DFT results

## aqueous cleavage of the Si-N bond of Si(OH)3-NHSiH3 (a cluster model of silicon nitride) by NH2OH (by its O), 3 additional explicit H₂O, etchant at 1 mol L⁻¹, associative reaction path
ωB97M-V/SMD//B3LYP-D4 results
remark: this method missed its lab check
electronic energy of the entrance-channel complex relative to the separated-reactant asymptote: -51.0 kJ mol⁻¹
ΔE‡_el (separated reactants → TS1, Si-O bond formation): 8.7 kJ mol⁻¹
Eel(INT1, adduct) − Eel(separated reactants): -18.9 kJ mol⁻¹
TS2 electronic energy (H transfer, vs. free reactants): -7.3 kJ mol⁻¹
ΔEel(separated reactants → adduct IM2): -40.4 kJ mol⁻¹
third-step (Si–N bond scission) transition-state electronic energy relative to the reactants at infinite separation: -31.0 kJ mol⁻¹

## 3C polytype of SiC (F-43m) with germanium substituting for 3.12% of the carbon at a dopant density of 1.5×10²¹ cm⁻³, neutral dopants in a periodic supercell, undoped r2SCAN lattice parameters, without SOC
TASK on r2SCAN geometries results
remark: not checked against measurements
EC(doped) − EC(undoped) with the host cores aligned: -0.024 eV
CBM spectral weight: 98 %
germanium character of the conduction band edge: 2.6 %

## otherwise H-passivated Si(001)-(2×1) surface, gain peak (mostly the symmetric Si-H stretch of SiH3 bonded to Ge) in the infrared difference spectrum (after less before, reacting groups only, field normal to the surface, 20 cm-1 line width) of the step Si2H6(g) → SiH3* + SiH3* (at the two atoms of one dimer (bare Ge and bare Ge)), lateral cell size 2.4 nm²
r2SCAN+rVV10 results
remark: not checked against measurements; this method's intensities are noisy on Si and Ge, and weak ones by twofold or more; the product may have lower forms
IR intensity gained per cell (single-line equivalent at equal height): 50 km/mol

## 2nd TS of Ga-N scission in GaN wet etching (etchant HBr, water solvent, cluster model Ga(OH)2(H2O)-NH2), 3 further explicit waters, etchant at 1 mol/L, its parts already together, a path on which the metal first binds the new group; at this point: Ga-N breaks
ωB97M-V/SMD//B3LYP-D4 results
Wiberg bond index of the Ga–N bond to the leaving group: 0.10
central Ga atomic charge (IAO): 1.14 e
IAO-derived partial atomic charge on the N being displaced: -0.84 e

## gaseous FeI2(CO), name: carbonyldiiodoiron
B2GP-PLYP-D3(BJ)//ωB97X-D3(BJ) results
remark: not checked against measurements; spin-contaminated; probably a little low, as the bonds to iodine come out too short
anion vertical electron detachment energy (VEDE): 3.49 eV

## a shorted capacitor of tetragonal (P4mm) PbTiO3 (001) between Pt(001) electrodes, 17 cation planes thick, ending in TiO2, at -1% biaxial strain, fcc Pt strained to fit the film, abrupt single-domain model
LDA on r2SCAN+rVV10 geometries results
remark: not checked against measurements
out-of-plane electric field in the film (negative when opposite to the polarization): -0.1 MV/cm

## interstitial O near the interface of amorphous HfO2 on amorphous InGaZn4O7, 4.3 Å into the amorphous HfO2 from interface 1, bonded to 2 Hf + 1 O at charge +2, bonded to 3 Hf at charge -2, Fermi level at the VBM of amorphous InGaZn4O7, against O2 molecules
r2SCAN results
remark: one site in one model; not checked against measurements
E^f (q = 0): 0.05 eV

## Cl-covered Si(001)-2×1, with one C atom just under the site, reaction SiH4(g) + Cl* → H* + SiH3Cl(g) (exchange with a surface group; the two bonds swap partners) at a surface Si atom, 2.36 nm² cell
transition-state theory on rev-vdW-DF2//r2SCAN+rVV10 results
remark: not checked against measurements
log10 r (r in s⁻¹ per free site), from the gas phase at 1 Torr and 400 °C: -7.7
log10 r (r in s⁻¹ per free site), from the gas phase at 1 Torr and 600 °C: -5.3
log10 r (r in s⁻¹ per free site), from the gas phase at 1 Torr and 800 °C: -3.7
log10 r (r in s⁻¹ per free site), from the gas phase at 1 Torr and 1000 °C: -2.7

## amorphous indium-zinc oxide (1:2 In:Zn), In atom (neighbours O at 2.05, 2.08, 2.10, 2.18 and 2.63 Å; nearest metal Zn at 2.89 Å; 2.15 Å from the defect) at an O vacancy (charge +1; the missing O was bonded to 2 In and 1 Zn; nearest metals Zn at 1.7 Å, In at 2.1 Å, In at 2.1 Å, Zn at 2.9 Å and Zn at 3.2 Å)
r2SCAN results
remark: a learned potential made the glass; this form is never the stable one in HSE06
local s spin magnetization inside the PAW sphere: 0.003 electrons
p spin population ρp inside the atom's PAW sphere: 0.010 electrons
d-orbital spin population in the atom's PAW sphere: 0.013 electrons

## Cl transfer from adsorbed SiH2Cl2 to the Si/Ti-terminated C54-TiSi2(131) surface (unit cell with a < b < c) to give SiH2Cl* and Cl*
r2SCAN+rVV10//rev-vdW-DF2 results
remark: not checked against measurements
ΔEr (each adsorbed species calculated separately): -1.28 eV

## Co-atom interstitial in amorphous SiCN:H film material with hydrogen concentration of 39 at.%, defect charge +1, ensemble average over cells
DD-PBE0 on r2SCAN geometries results
remark: not checked against measurements; the glass is a bond-switching model
effective migration barrier over 10 Å, measured from the lowest site: 1.60 eV

## bare W(100), one impact of a neutral 8 eV He atom, incident along the normal, on a line that passes 1.45 Å from W at the top and 1.35 Å from W 1.5 Å below the top, slab at 0 K, depths below the host's highest atom, negative above it
r2SCAN molecular dynamics results
remark: one trajectory, not a mean
total kinetic energy of the slab atoms after 152.8 fs: 1.77 eV